Computed values

With CCSD(T)//ωB97X-D3(BJ), we obtain for the gas-phase dissociative ionization e⁻ + Ga(allyl)Me2 → Ga(allyl)Me⁺ + CH3 + 2 e⁻ (remark: not checked against measurements) a thermochemical threshold energy at 0 K of 9.16 eV.

Calculations on the gas-phase dissociative ionization e⁻ + YH2(OH) → YH(OH) + H⁺ + 2 e⁻ with ωB97M-V//ωB97X-D3(BJ) (remark: not checked against measurements) yield a thermochemical threshold energy at 0 K of 16.55 eV.